Computed values

Crystal  Space group  System  Method  Remark  Result
Bi$_3$Ba$_7$O$_2$  #139  neutral B in an interstitial position, pure-element reservoirs, 24-atom supercell  HSE  doubtful: it includes the strain energy of another functional's geometry  E$_{form}$ 2.01 eV
Ti$_2$C  #141  substitutional Ru impurity at the Ti site, 1 out of 16  HSE  -  density of states within about 0.4 eV of the Fermi energy 0.482 states/eV per atom
VIr5  Cmmm  (100) surface, 7.6 Å film  HSE12+SOC  doubtful: it includes the strain energy of another functional's geometry  surface energy 3.61 J/m^2
IrYSi$_3$  #107  substitutional Ge impurity at the Si site (5-fold site), 1 out of 15  GGA-PBEsol  -  density of states within about 0.4 eV of the Fermi energy 0.298 states/eV per atom